First-principles data

compound  symmetry  method  remark  computed bandgap [eV]
C2H8AsNO3  P21, No. 4  HSE  -  5.34
BaMg2Rh  Cmcm  r²SCAN  -  0.00
C20H12Cl4N2  P21/c, No. 14  HSE  -  2.80
C6H10Cu4I4N8S2  P-1  r²SCAN+rVV10  -  1.90
NbP2O7  Pca21  HSE  -  1.77
Sr2BiAlO6  I4/m  r²SCAN  -  1.39
TaRuP  Pnma  HSE  -  0.00
C32H26N2O4  P-1, No. 2  HSE  -  1.38
Cd4MnS5 (cadmium manganese sulfide)  R3m, No. 160  HSE  -  2.32
Rb2PuI4Br2  C2/m, No. 12  r²SCAN+U  -  0.83
K3Tl2RhO6 (potassium thallium rhodium oxide)  C2/m, No. 12  HSE  -  1.82
MgNi5As3 (magnesium nickel arsenide)  Cmcm, No. 63  r²SCAN  -  0.00
Cs2CaCoCl6 (cesium calcium cobalt chloride)  Fm-3m, No. 225  HSE  -  4.49
Ti10O13  C2/m  HSE  -  0.00
Ba2Pd4CuGe3 (barium palladium copper germanide)  P-4m2, No. 115  r²SCAN  -  0.00
RbNp(AsO4)2  R-3, No. 148  r²SCAN+U  -  1.81
Y2NiPtBi2 intermetallic  Pm, No. 6  r²SCAN  -  0.00
Pa2O2Cl5  Cmmm  HSE  -  0.62
Tl2Ag2TeS4  C2/m, No. 12  HSE  -  0.55
Ra3P2S8  P-3m1  HSE  -  3.12
NiClF2  R-3m, No. 166  HSE  -  0.00
C34H26  P-1  HSE  -  2.41
CsRb2MgCl5 (cesium rubidium magnesium chloride)  Immm, No. 71  HSE  -  6.09
Tl2CrI6  Fm-3m  HSE  -  0.00
AuInSnS3 (gold indium tin sulfide)  Cmcm, No. 63  HSE  -  1.32
BaPd2S4 (barium palladium sulfide)  P21/m, No. 11  HSE  -  1.78
SmTbGeCl2  P3m1, No. 156  r²SCAN+rVV10  4f levels left out  0.18
half-Heusler ScPtSb  F-43m, No. 216  HSE  -  0.94
GaSi2Te6  C2/c  HSE  -  0.00
CaPt2O4  P42/mmc  HSE  -  0.00
CuIrO4 (copper iridium oxide)  I41md, No. 109  HSE  -  0.90
BaInO3 (barium indium oxide)  Pm-3m, No. 221  HSE  -  0.00